Computed values

- Mg5Cd3S8 (P-4), neutral Mg interstitial, 32-atom cell, from the pure elements: HSE06 hybrid DFT E_f 2.11 eV
- orthorhombic TiMnO4 (Cccm, orthorhombic): r2SCAN+rVV10 largest local spin magnetic moment μ_spin 2.604 μB
- trigonal Ti6N2O (P-31m, trigonal), (10-10)-oriented surface, 17.8 Å film: WC E_vac − E_F 2.50 eV
- tetragonal Ba2Zn3In4Sn (P-4m2, tetragonal), Sr_Ba, 10% Sr: rev-vdW-DF2 density of states within about 0.4 eV of the Fermi energy 0.394 states/eV per atom
- tetragonal La2NBi (P4/nmm, tetragonal), (100)-oriented surface, 7.2 Å film: BEEF-vdW electron affinity 3.13 eV
- orthorhombic PtNi5Al6 (Pmmm, orthorhombic), neutral Pt_Al (next to 6 Al and 8 Ni), 24-atom cell: r2SCAN meta-GGA density of states within about 0.4 eV of the Fermi energy 0.465 states/eV per atom
- trigonal PdPtSb2 (P-3m1, trigonal), (10-10)-oriented surface, 14.3 Å film: GGA-PBEsol surface energy per unit area 0.77 J m⁻²
- tetragonal Ag2InAsTe4 (I-4, tetragonal), Pb_As, 1 in 4: HSE06 hybrid DFT calculated energy of the lowest unoccupied state relative to the highest occupied state 0.000 eV
- monoclinic Be2ZnTe3 (Cc, monoclinic), neutral Be_Zn, 36-atom cell, from the pure elements: r2SCAN meta-GGA E_f 0.24 eV
- tetragonal MgAg2GeS4 (I-4, tetragonal), (100)-oriented surface, 11.3 Å film: HSE06 hybrid DFT calculated electronic band gap 2.33 eV
- tetragonal ZrNiSi (I4/mmm, tetragonal): PET-OMat-S (machine-learned potential) volume 15.2 Å^3/atom
- monoclinic Zr3W3N4 (C2, monoclinic), (100)-oriented surface, 11.8 Å film: GGA-PBEsol surface energy per unit area 2.20 J m⁻²
- monoclinic MgMn2Cl6 (C2/m, monoclinic), two-dimensional crystal, 1 layer: r2SCAN meta-GGA (remark: not the ground state) electron affinity 3.86 eV
- Ta2CrS5Se (Cm), P substituting for Se, 1 in 4: r2SCAN+D3(BJ) length of lattice vector a 5.721 Å, unit-cell parameter b 9.894 Å, lattice parameter c 6.416 Å, ⟨d⟩ from the doped site to its 3 NNs 2.448 Å, change in cell volume per atom -0.540 %
- NaHgPO4 (Cmcm), As substituting for O (site 2 of 2), 1 in 16: r2SCAN+D3(BJ) total spin moment per cell 1 μB, largest local spin magnetic moment μ_spin 0.398 μB
- triclinic ordered PtTeSe1.5S2.5 (P1, triclinic): r2SCAN meta-GGA (remark: doubtful: the gap is so narrow that the bands may be inverted) directionally averaged hole effective mass (harmonic mean) 0.704 m_e